Computed values

- CoMoEuP2 [I-4m2]: PBEsol formation energy from the elements -0.86 eV per atom
- ordered Ba0.5Ca0.5S [R-3m], +0.8% biaxial strain in the (0001) plane: WC energy relative to the unstrained structure 0.964 meV atom⁻¹, mean biaxial stress (tension positive) 0.698 GPa
- ZrAuCuAl [F-43m]: SOGGA11 (remark: without LO-TO splitting) top zone-centre optical mode 213 cm⁻¹
- Pt3K2Te4 [Fmmm]: PBEsol calculated Eg 0.45 eV
- PtCl3I [C2/m], +1.2% biaxial strain in the (001) plane: LC-ωPBE+SOC calculated Eg 5.85 eV
- In4SbP3 [Pm-3m]: PET-OMAD-S (machine-learned potential) volume 22.4 Å³/atom
- rock-salt ZrN [Fm-3m], +1.5% biaxial strain in the (111) plane: PBEsol ab-plane electron-phonon resistivity at 300 K 12.33 μΩ-cm, phonon-induced electrical resistivity in the c direction at 300 K 12.05 μΩ-cm, λep 0.707, electronic MFP λe (T = 300 K) 5.772 nm; vs experiment: unstrained ZrN (Fm-3m): resistivity 14 μΩ cm (298 K), electron–phonon coupling constant 0.67; unstrained ZrN (rock-salt, Fm-3m): resistivity 13.6 μΩ cm (bulk, approximate)
- Mg2K2Si2O7 [P-31m]: r2SCAN volume 11.3 Å³/atom
- Bi2SrBaO2Te3 [Cm], on the lattice of BaSrBi2O2Se3: OFR2 calculated lowest direct band-gap energy E_dir 1.330 eV
- InSbS3 [Cmc2_1], -2.4% uniaxial strain along [010]: PBE0 calculated lowest direct band-gap energy E_dir 2.296 eV
- GaCu2La [R-3m]: HSE06 volume 19.8 Å³/atom
- RuZrLiSb [F-43m]: SCAN+rVV10 volume 16.3 Å³/atom
- WO3 [P4/nmm], +1.5% shear strain between [001] and [110]: optB88-vdW (remark: without LO-TO splitting) top zone-centre optical mode 981 cm⁻¹
- SnCs2Cl4I2 [I4/mmm]: PBEsol stiffness matrix element C33 11.47 GPa, stiffness matrix element C44 5.76 GPa, maximum phonon frequency at Γ (simulation cell) 275.2 cm⁻¹, Poisson's ratio (Hill) 0.298, longitudinal sound speed in the polycrystalline material 2.064 km s⁻¹, aggregate shear-wave velocity VS 1.107 km s⁻¹
- CuAuF6 [R-3], +4.5% shear strain between [0001] and [11-20]: PET-MAD-S 1.6 (machine-learned potential) (remark: without LO-TO splitting) top zone-centre optical mode 561 cm⁻¹
- Sr2OI2 [Ibam], -1% biaxial strain in the (100) plane: PBEsol energy relative to the unstrained structure 0.791 meV atom⁻¹, mean biaxial stress (tension positive) -0.417 GPa